First-principles data

Formula  Space group  Functional  Remark  Formation energy [eV per atom]  lab value
Cd3SSe2  Imm2  PBE  -  -0.6  -
HfZr3O8  C222  LDA  doubtful: it includes the strain energy of another functional's geometry  -3.8  -
WMoS4  P-6m2  rev-vdW-DF2  -  -1.0  -
TiSnS3Se  P3m1  LDA  doubtful: it includes the strain energy of another functional's geometry  -0.9  -
BaCaHf2O6  Pmm2  MACE-MPA-0 (machine-learned potential)  -  -3.5  -
HgZnSTe  R3m  PBE  -  -0.3  -
In4N3Sb  P3m1  PBEsol  doubtful: it includes the strain energy of another functional's geometry  0.1  -
CsCl-type ruthenium monosilicide  -  PBE  -  -0.6  RuSi (phase not stated): formation enthalpy = -67 kJ/mol (298 K)